Calculated properties

* YbLa₂Sb₄ (space group #115): PBEsol with Hubbard-I f levels calculated band gap in the Hubbard-I approximation (zero or set by a 4f level) 0.0 eV